DFT results

crystal & system & method & remark & result \\
\hline
CoCl2(10-14) & reaction Co* + 2 Cl* + 2 HI(g) → Co vacancy + CoI2(g) + 2 HCl(g) at a top Co atom (originally bonded to 5 Cl), 1.49 nm² cell & ωB97M-V//r²SCAN+rVV10 & r2SCAN+rVV10 missed its lab check on which materials etch & overall reaction energy, normalized per atom removed 2.79 eV \\
polar orthorhombic (Pca21) ZrO2 with La on 6.25% of the cation sites and compensating vacancies on 1.56% of the O sites & zero stress, single Zr30La2O63 SQS, lowest-energy unconstrained switching path found, 32 f.u. reversed & r²SCAN & not checked against measurements & ΔEsw (switching barrier) 29.1 meV per formula unit \\
Ti(CH3CH(CH3)O)2 adsorbed on Si-terminated C49-TiSi2(021) (axes a < c < b) & - & rev-vdW-DF2 & the surface itself rearranges & q_ads (Bader) 0.44 e; ΔΦ (after minus before adsorption) at one adsorbate per 1.36 nm² -0.91 eV; highest harmonic wavenumber of the adsorbate 3020 cm^-1 \\
InGaZnO4 in the amorphous phase & Ga atom (neighbours O at 1.83, 1.83, 1.97 and 2.23 Å; H at 1.70 Å; nearest metal In at 2.94 Å; 1.7 Å from the defect) at an O vacancy holding one H (charge +1; as H on metal; the missing O was bonded to 2 In and 1 Ga; nearest metals Ga at 1.9 Å, In at 2.1 Å, In at 2.7 Å, In at 3.5 Å and In at 3.6 Å) & r²SCAN & such values missed their lab check; a learned potential made the glass & gallium-71 quadrupolar coupling C_Q -20.8 MHz; electric field gradient asymmetry parameter 0.42 \\
Ta at the Ru/TiN coincidence phase boundary, (0001) plane of Ru against the Ti-terminated (111) plane of TiN & Γ = 1/1.01 atoms/nm², 16:13 interface supercell, twisted by 13.9°, TiN lattice strained 0.3% and 0.3% & GGA-PBEsol & the same calculation in r2SCAN missed its lab check; an idealized interface, with no sites tried inside the TiN; the conductor would break within itself first & Rice-Wang change in work of separation per solute atom, solute on the TiN fracture surface (negative if embrittling) 3.20 eV \\
MFM capacitor of tetragonal (P4mm) BaTiO3 (001) with its TiN(001) top and bottom electrodes shorted & 17 cation planes thick, ending in TiO2, rock-salt TiN strained to fit the film, abrupt single-domain model & r²SCAN+rVV10 & this method missed its lab check; the electrode is strained by up to 6.1%; carriers spilled into the film in r2SCAN+rVV10, so barriers and fields reflect a pinned band edge, not the interface; includes any change in the interface's bonding & Φn(P away from electrode) − Φn(P toward electrode) 0.18 eV; Φn(P away from electrode) − Φn(P toward electrode), scaled to a thick film 0.23 eV; λ_eff 0.029 Å \\
gaseous Mo(OH)4 & name: tetrahydroxomolybdenum & PBE0-D3(BJ)//ωB97X-D3(BJ) & not checked against measurements & vertical ionization potential 7.94 eV; first adiabatic ionization energy 7.01 eV \\
gaseous bis(benzene)molybdenum (Mo(C6H6)2) & Mo atom (bonded to 12 C), free gas-phase molecule & r²SCAN+rVV10 & - & interatomic distance between bonded Mo and C atoms 2.28 Å \\